Computed values

Within DFT (LDA), K3RbPd2H4 [Amm2] (remark: doubtful: it includes the strain energy of another functional's geometry) is found to have an energy of mixing ΔE_mix (reference states: Rb2PdH2 and K2PdH2, both in space group I4/mmm) of 4.437 meV atom⁻¹.